At the r2SCAN, harmonic level, GdReH9 (P-6m2) (element: H) shows a root-mean-square displacement of H along one axis at 298 K by r2SCAN of 0.166 Å.

At the r2SCAN level, Ca2ScSbO6 (R3, no. 146) shows a largest coupling of a longitudinal thickness vibration of 23.2 %, a largest longitudinal piezoelectric strain coefficient of 30.0 pC/N, a largest longitudinal piezoelectric stress coefficient of 3.87 C/m², a largest transverse coefficient e31,f of a clamped film of 2.37 C/m², a largest longitudinal piezoelectric voltage coefficient of 75.3 mV m/N and a largest harvesting figure e31,f²/ε of 15.4 GPa.